Task: estimate the r2SCAN result for BCa2HN2 (Pnma, orthorhombic).
Answer: bulk elastic modulus 75 GPa

Q: What does r2SCAN give for Na4O5U (I4/m, tetragonal)?
A: The bulk elastic modulus is 57 GPa.

Q: What does PBEsol give for MgRh2Y2 (P4/mbm, tetragonal)?
A: The bulk elastic modulus is 95 GPa.

Q: What does r2SCAN give for Ca2HfO6Zr (P2_1/c, monoclinic)?
A: The bulk elastic modulus is 167 GPa.

Task: estimate the r²SCAN+rVV10 result for H2OZn (P3m1, trigonal).
Answer: bulk elastic modulus 44 GPa

Task: estimate the r2SCAN result for Mg12O11 (P4/mmm).
Answer: bulk elastic modulus 145 GPa

Q: What does r²SCAN+rVV10 give for Ga13In2Ni12Ti (F-43m, cubic)?
A: The bulk elastic modulus is 148 GPa.

Task: estimate the r²SCAN+rVV10 result for Bi4Pb3Pd3 (R-3, rhombohedral).
Answer: bulk elastic modulus 72 GPa

Q: What does r2SCAN give for δ-Gd2O7Si2 (Pnma, orthorhombic)?
A: The bulk elastic modulus is 117 GPa.

Task: estimate the PBEsol result for Ag2F4Zn (Pbam, orthorhombic).
Answer: bulk elastic modulus 74 GPa

Task: estimate the r2SCAN result for OZr3 (R-3, rhombohedral).
Answer: bulk elastic modulus 140 GPa

Q: What does r2SCAN give for Cu4LiZr (F-43m, cubic)?
A: The bulk elastic modulus is 121 GPa.